The reaction B(C2H5)3(g) → B(C2H5)2* + C2H5* (dissociative adsorption; B(C2H5)2 goes to the N atom and C2H5 to the Ga atom) at two bonded surface atoms (bare Ga and bare N) on adsorbate-free GaN(11-20) (simulation cell of area 1.14 nm²) was studied in r²SCAN+rVV10, where its zero-point correction to the activation barrier (from the adsorbed state) equals -0.03 eV, its zero-point correction to the transition-state energy (relative to the separated reactants) equals -0.02 eV, its zero-point correction to the adsorption energy before reaction equals 0.01 eV and its zero-point correction to the reaction energy (from the separated reactants to the product) equals -0.02 eV.

Cl on O's site next to N on O's site in β-Ga2O3 (space group C2/m) (charge +1, spin 1/2, on the O site with 3 Ga at a mean 1.91 Å and the O site with 3 Ga at a mean 1.87 Å, about C1 symmetry, nucleus: Ga with 1 N at 1.93 Å, 4 O at 1.93 to 2.12 Å and 1 Cl at 2.41 Å, 1.93 Å from the atom with the most spin) was studied in PBEsol on HSE06 geometries, where its quadrupole coupling eQVzz/h of ⁶⁹Ga equals -29.3 MHz and its net spin on the atom (in its Voronoi cell) equals -0.003 electrons.

The band of the antisymmetric Al-F stretch of F bonded to two Al (mixed with the Al-F stretch of F bonded to two Al; the higher in wavenumber of 2 such; 2 modes per cell) on fluorinated α-Al2O3(0001), with 15.3 bridging F per nm² (simulation cell of 1.4 nm²) was studied in r²SCAN+rVV10 (remark: not checked against measurements), where its infrared intensity (per cell, field normal to the surface) equals 65 km/mol.

A C atom (in C2H7NSi; bonded to 3 H and N; one of 2 alike) of the adsorbed product of the step N-SiH(NMe2)2* + H → N-SiH(NMe2)* + HNMe2 (earlier: SiH(NMe2)3 binds at N-H and loses NMe2 as HNMe2) on β-Si3N4(0001) surface with 6.0 NH2 and 6.0 NH groups per nm² (adsorption density 0.67 nm⁻²) was studied in r²SCAN on r²SCAN+rVV10 geometries (remark: the product may have lower forms), where its Bader charge of C (ground state) equals 0.37 e, its Bader charge of C (with the core hole, counting its charge) equals -0.75 e and its adsorbate's gain of Bader electrons with the core hole (which overstates the charge transfer) equals 0.11.

Within r2SCAN, an extra Ru atom in amorphous SrTiO3 (charge +2, mean over cells) (remark: not checked against measurements; a learned potential made the glass; a lower path may be missing) is found to have a barrier to migrate 10 Å from its lowest site of 3.02 eV.

Within PBE0-D3(BJ)//ωB97X-D3(BJ), the reactant complex of the gas-phase oxidative addition RhCp(CO) + H2S → RhHCp(SH)(CO) (singlet spin state) (remark: not checked against measurements) is found to have an enthalpy at 298 K relative to the separated reactants of -137.3 kJ/mol.

An ordered alloy with Ta on 1 of 8 Ti sites in TiN (space group Fm-3m, #225) (neutral Ti7TaN8 cell of symmetry Fm-3m) was studied in r2SCAN (remark: good to about 1 Å³), where its volume change per Ta atom (from the pure host) equals 2.7 Å³.

Within HSE06+D3(BJ), the S_O defect near the amorphous HfO2/1L WS2 interface (3.0 Å deep in the a-HfO2 layer measured from interface 1, bonded to 3 Hf) (remark: one site in one model; includes a wider rearrangement of the stack; not converged with the cell's size; this method missed its lab check) is found to have an effective correlation energy U (charge +3) of -1.73 eV, an effective correlation energy U (charge +2) of 1.98 eV and an effective correlation energy U (charge +1) of -2.33 eV.